DFT results

According to ωB97X-D3(BJ), the transition state of the gas-phase protolysis Ti(CH3)2Cp2 + N2H4 → Ti(NH2NH)(CH3)Cp2 + CH4 (on the singlet surface) has a Ti-C distance (breaking bond) of 2.80 Å, a Ti-C Mayer bond order (breaking bond) of 0.45, a H-N distance (breaking bond) of 1.24 Å, a H-N Mayer bond order (breaking bond) of 0.39, a Ti-N distance (forming bond) of 2.18 Å and a Ti-N Mayer bond order (forming bond) of 0.68.